## Sn₂AuBaGe (I4mm)
DFT-r2SCAN results
average Bader volume of Ba: 27.4 Å^3
average Bader volume of Au: 28.1 Å^3
average Bader volume of Sn: 26.2 Å^3
average Bader volume of Ge: 24.4 Å^3

## PbAs₂O₆ (P6₃/mcm)
DFT-r2SCAN results
n-type DOS effective mass: 0.38 m_e
effective density of states in the conduction band at room temperature: 5.9e+18 per cm³
splitting between the lowest and second-lowest conduction bands: 0.98 eV
hole eff. mass: 0.70 m_e
effective hole mass for density of states calculations: 1.2 m_e
effective density of states in the valence band at room temperature: 3.1e+19 per cm³

## Mn4(C2O4)(PO4)2·2H2O (P21/c)
r²SCAN+U+rVV10 results
elastic stiffness constant C44: 24.1 GPa
elastic stiffness constant C55: 31.8 GPa
elastic stiffness constant C66: 15.4 GPa
elastic stiffness constant C15: 0.4 GPa
elastic stiffness constant C25: -2.7 GPa
elastic stiffness constant C35: 1.8 GPa

## C₈H₁₀Cl₂MnN₄O₂ (C2/c)
DFT-HSE06 results
computed Eg^dir: 2.84 eV

## AuSrSi (P2₁3)
DFT-r2SCAN results
N(EF): 0.20 per eV per atom

## CdZr₂ (I4/mmm)
DFT-r2SCAN results
N(EF): 0.87 per eV per atom

## GeAsSe (Pnna)
GW (G0W0@r²SCAN) results
computed band gap: 2.54 eV

## Pt₃P₂ (C2/c)
DFT-r2SCAN results
occupation n_5d per Pt atom: 8.7
occupied Pt 5d band centre relative to EF: -4.15 eV
occupation n_3p per P atom: 3.4
occupied P 3p band centre relative to EF: -5.28 eV

## NaCl-type neptunium monobismuthide
r²SCAN+rVV10 results
nearest-neighbour Np–Bi distance: 3.22 Å

## W₅O₁₉P₂ (P2₁)
r²SCAN+U results
magnetization: 0.008 T
electron spin polarisation at εF: 18 %

## PbRb₂Cl₄ (Pbam)
r²SCAN+rVV10 results
average Bader volume of Rb: 27.4 Å^3
average Bader volume of Pb: 24.9 Å^3
average Bader volume of Cl: 35.2 Å^3

## Ga₂In₇Sr₃ (Cmmm)
DFT-r2SCAN results
C_abs/V of a small sphere in water (400–700 nm): 15 μm²/μm³
C_abs/V of a small sphere in water (700–1350 nm): 5.2 μm²/μm³

## PuTh₃O₈ (R3̄m)
r²SCAN+U results
V/N: 14.3 A^3/atom

## PuCuKTeS₂ (P2₁/m)
r²SCAN+rVV10 results
N(EF): 0.40 per eV per atom

## FeMnNaS₃ (P2₁/m)
DFT-r2SCAN results
N(EF): 0.20 per eV per atom

## YSbAs₂ (Pm)
r²SCAN+rVV10 results
K0: 61 GPa